DFT results

N12 predicts that Ga at the Zn position (GaZn) (site 2 of 3) in monoclinic Mg3Cd2Zn3Se8 (Pm) (1 in 6) (remark: doubtful) has a M_tot per cell of 0.480 μ_B and a max. atomic spin moment m_s of 0.111 μ_B. r2SCAN+SOC gives La substituting for Sc in MgScRhIn3 (Pmma) (1 in 4) (remark: doubtful: it includes the strain energy of another functional's geometry) a substitution energy E_sub of -0.77 eV. GGA-PBEsol predicts that Be at the Fe position (BeFe) in rhombohedral ferric oxide (R-3c) (12.5% Be) has a lattice constant a of 4.703 Å, a c of 13.34 Å, an average distance from the dopant site to its 6 nearest neighbors of 2.005 Å and a change in average atomic volume of 0.641 %. r²SCAN gives vanadium at the Ti position (site 1 of 3) in trigonal ZrTi5C6 (P-3m1) (5% V) a lattice constant a of 3.106 Å, a c of 15.18 Å, an average distance from the dopant site to its 6 nearest neighbors of 2.141 Å and a change in average atomic volume of -0.572 %. HSE predicts that Li at the Zn position (LiZn) (next to 2 Ag, 2 Ti and 8 Zn) in tetragonal TiAgZn6 (P4/mmm) (1 in 24) has a substitution energy E_sub of -0.01 eV. GGA-PBEsol gives hexagonal PtCu3 (0001) (P63/mmc) (10.6 Å film) a surface energy σ of 1.70 J/m². MS0 gives tetragonal SrNi4Ga2 (101) (I4/mcm) (13.1 Å film) an E_vac − E_F of 3.33 eV. r2SCAN+SOC gives tetragonal Ti2PdSi2 (100) (P4/mbm) (9.3 Å film) an E_vac − E_F of 3.74 eV.